DFT results

We ran rev-vdW-DF2 on Rh(acac)(cod) adsorbed on Rh(211) precovered with 5.6 CH3 per nm² (1.78 nm² cell, acac: acetylacetonate, cod: 1,5-cyclooctadiene) and found that its shortest bond from adsorbate Rh to surface Rh is 2.68 Å, its shortest adsorbate-to-substrate C–Rh bond distance is 2.12 Å, its shortest adsorbate-to-substrate O–Rh bond distance is 2.08 Å, its shortest adsorbate-to-substrate H–Rh bond distance is 1.90 Å, its longest C-C bond length in the adsorbate is 1.54 Å and its Rh–O bond length in the adsorbate is 2.32 Å.